intermediate in the gas-phase ligand-exchange reaction TiI₄ + Ga(CH₃)₃ → Ti(CH₃)I₃ + Ga(CH₃)₂I, S = 0, new bonds formed and old bonds not yet broken by ωB97X-D3(BJ) => Ti-I internuclear distance for the bond broken in going from reactants to products 2.73 Å, Mayer bond order (MBO) of the Ti–I bond cleaved during the reaction 0.84, Ga-C internuclear distance for the bond broken in going from reactants to products 2.08 Å, Mayer bond order (MBO) of the Ga–C bond cleaved during the reaction 0.63, Ti–C distance (bond formed in the reaction) 2.42 Å, Mayer bond order for the titanium–carbon bond established in the course of the reaction 0.55
the gas-phase protolysis Ti(N(CH3)2)2Cl2 + HI → Ti(N(CH3)2)2ClI + HCl by ωB97X-D3(BJ) => length of the newly formed Ti–I bond in the first product 2.59 Å, Ti-I Mayer BO (bond formed, product 1) 1.04, Hirshfeld charge of Ti in the first product 0.40 e, r_H–Cl (new bond in product 2) 1.28 Å, Mayer bond order of the new H-Cl bond in the second product 0.99
ligand redistribution TiHI₃(g) + SiH₄(g) → TiH₂I₂(g) + SiH₃I(g) by ωB97X-D3(BJ) => first reactant's reacting Ti–I bond length 2.49 Å, MBO of the reacting Ti–I bond in reactant 1 1.28, Ti Hirshfeld charge (first reactant) 0.24 e, length of the silicon–hydrogen bond that reacts in the second reactant 1.48 Å, Si–H Mayer bond order in the second reactant (reacting bond) 0.96, Hirshfeld partial charge on the Si atom of the second reactant 0.29 e